crystal, symmetry, case, method, result
Al3CoNi2, Cmmm, using the Ru2CoAl3 cell parameters, PBEsol, magnetic moment 0.09 μB/atom
cubic perovskite NiTlF3, Pm-3m, "biaxially strained by +2% in the (110) plane, cell otherwise fixed", MACE-MPA-0 (machine-learned potential), "E(ε) − E(0) 5.514 meV per atom; average in-plane normal stress (+ tensile, − compressive) 2.945 GPa"